First-principles data

otherwise hydrogen-terminated Ge(110) surface, reaction Ga(CH3)2* + H* → GaCH3* + CH4(g) (elimination from an adsorbed fragment; the group's CH3 leaves with the other site's H) at two bonded surface atoms (Ge-Ga(CH3)2 and Ge-H), A = 1.36 nm² per surface cell / rev-vdW-DF2//r²SCAN+rVV10 (remark: not checked against measurements) / activation energy E_a: 1.67 eV / E_a,rev (from adsorbed products): 1.58 eV